At the DFT (PBEsol) level, In3Al2AsSb4 in R3m (at 1 GPa) (remark: without LO-TO splitting) shows a maximum zone-center phonon frequency (no LO-TO splitting) of 351 cm-1.
According to OFR2, RbKAuAs in Ama2 has a ΔHf of -0.53 eV per atom.
At the HSE06 hybrid DFT level, Zr₃N₂ in R3̄m shows a lowest q = 0 optical phonon frequency ν_opt (minus sign if imaginary) of 105.0 cm-1.
According to SevenNet-0 (machine-learned potential), Nb₄CuIn in I422 has a G_Hill of 31.79 GPa, a Young's modulus (Voigt–Reuss–Hill average) of 89.75 GPa, a C11 of 195.8 GPa, a C12 of 157.2 GPa, a C13 of 150.4 GPa and a C33 of 215.1 GPa.